Calculated properties

r2SCAN+rVV10 gives a free-standing (111) slab of polar orthorhombic (Pca21) HfO2 with 4 cation layers (polar c axis, 45 Å² surface cell with 4 H2O adsorbed per face and 1 H⁺ moved from the P+ face to the P− face) (remark: not checked against measurements; some molecules are loosely bound and turn easily; sensitive to the arrangement of H; the k-mesh can miss a band edge) an IE (positive polar face) of 6.16 eV and an E_vac − E_VBM at the negative polar surface of 5.22 eV.

HSE06 on r2SCAN+rVV10 geometries gives a freestanding (100)-oriented monoclinic ZrO2 (P21/c) thin film with a thickness of 6 cation layers (NH groups replacing surface oxygen one for one, 2 per 28 Å² on each face) (remark: not checked against measurements; sensitive to the arrangement of H; the k-mesh can miss a band edge) a two-surface average ionization energy (IE) of 6.37 eV, a mean of the top- and bottom-surface EAs of 1.59 eV and a computed band gap (counting any surface states) of 4.78 eV.

r2SCAN+rVV10 predicts that a free-standing (100) slab of polar orthorhombic (Pca21) Hf0.5Zr0.5O2 with 2 cation layers (polarization along the c axis, alternating Hf/Zr layers, coverage of 2 H2O per 26 Å² on each surface) (remark: not checked against measurements; sensitive to the arrangement of H; the k-mesh can miss a band edge) has an IE (positive polar face) of 6.27 eV, an E_vac − E_VBM at the negative polar surface of 6.44 eV, an electron affinity χ of the positively poled surface of 1.42 eV, an EA of the negatively polarized surface of 1.59 eV and a computed band gap (counting any surface states) of 4.85 eV.